Compound & Case & Theory & Remark & Result \\
\hline
cubic O$_3$Y$_2$ & F–Hf defect pair (F$_{\mathrm{O}}$–Hf$_{\mathrm{Y}}$), charge -1, spin 1/2, on the Y site with 6 O at a mean 2.28 Å, about C1 symmetry, nucleus: Y with 6 O at 2.23 to 2.36 Å, 3.76 Å from the atom with the most spin & hybrid DFT (HSE06) & hardly checked against measurements for such a metal; the orbital term is left out, and may be large; the isotropic part lacks core polarization & ⁸⁹Y Fermi contact coupling a$_{iso}$ -17.7 MHz; axial component b of the ⁸⁹Y hyperfine tensor (where A∥ = a + 2b) -2.49 MHz \\
Mg at the [1$\bar{1}$0]-tilt Σ11 (332) symmetric grain boundary in fcc Al & replacing Al, 0.89 solute atoms per nm² & DFT (r2SCAN) & - & min. Mg-Al interatomic distance, d$_{min}$ 2.85 Å; increase in normal expansion over the pure, solute-free grain boundary 0.02 Å \\
non-crystalline In-Zn oxide of metal composition In:Zn = 1:1 & In atom (bonded to 6 O at 2.08 to 2.47 Å), defect-free, melt-quenched sample 5 & r2SCAN with semicore states & such values missed their lab check, which had only other elements; a learned potential made the glass & quadrupole coupling constant C_Q of ¹¹⁵In 243 MHz \\
monoclinic P21/c Hf$_{0.5}$Zr$_{0.5}$O$_2$ with 6.25% cation-site Tm doping and 1.56% of O sites vacant for charge compensation & zero pressure, one Hf$_{15}$Zr$_{15}$Tm$_2$O$_{63}$ SQS & r2SCAN+rVV10 & not checked against measurements & Hill-averaged bulk modulus 191 GPa; Hill shear modulus, G$_H$ 93 GPa \\